Simulation summary

Sc3C2 (R-3m, No. 166) was studied in WC, where its density of states within about 0.2 eV of the Fermi level equals 0.350 states/eV per atom.
Within DFT-LDA, RbCaIrH6 (F-43m, No. 216) is found to have an elastic constant C44 of 7.42 GPa, a Poisson's ratio (Hill average) of 0.373, a longitudinal speed of sound in a polycrystal of 3.396 km/s, a transverse speed of sound in a polycrystal of 1.529 km/s and an elastic Debye temperature of 224.2 K.
V2Si (I4/mcm, No. 140) (using the Mo2Si cell parameters) was studied in GGA-PBEsol, where its lowest optical phonon at the zone centre (negative if imaginary) equals 111.1 cm⁻¹.
Within rev-vdW-DF2, Bi2S2Se (R-3m) is found to have an elastic constant C13 of 23.15 GPa, an elastic constant C33 of 41.52 GPa, an elastic constant C44 of 26.13 GPa and a Poisson's ratio (Hill average) of 0.245.
HfZrCN (Pmn21, No. 31) was studied in HSE, where its density of states within about 0.2 eV of the Fermi level equals 0.164 states/eV per atom.
Within HSE06+D3, CaAl2S4 (R-3m, No. 166) (+1.5% [1-100]/[0001] shear strain) is found to have a lowest optical phonon at the zone centre (negative if imaginary) of 53.36 cm⁻¹.
ordered Si0.3Ge0.7 (R3m, No. 160) was studied in GAM, where its volume equals 23.2 Å³ per atom.
Rb2Na2ZrS3Se (P1, No. 1) was studied in vdW-DF3-opt1, where its volume equals 33.7 Å³ per atom.
Within HSE, VRh (P2/m, No. 10) is found to have a density of states within about 0.2 eV of the Fermi level of 0.458 states/eV per atom.
Ta7Pt (I4/mmm) (-1% uniaxial strain along [100]) was studied in HSE, where its calculated band gap equals 0.00 eV.
Within r²SCAN+D3(BJ), Ti2MoS4Se2 (P-6m2, No. 187) is found to have a density of states within about 0.2 eV of the Fermi level of 0.392 states/eV per atom.
Within r²SCAN-L, Pt3Cd (Cmmm) is found to have a density of states within about 0.2 eV of the Fermi level of 0.811 states/eV per atom and a mean Fermi velocity of 4.569 10⁵ m/s.
Within HSE, NaCrTiS4 (Cm) is found to have a calculated band gap of 1.12 eV.
KAsF4 (C2) was studied in GGA-PBEsol (remark: doubtful), where its lattice constant a equals 7.777 Å and its mean distance to the nearest neighbour equals 1.994 Å.
TiIr2Zn (P4/mmm, No. 123) was studied in WC, where its formation energy equals -0.64 eV per atom.
In2GaAlSb3As (P1) was studied in rev-vdW-DF2, where its energy of mixing from In2GaAlAs4 and In2GaAlSb4 in the I-4 structure equals 10.70 meV/atom.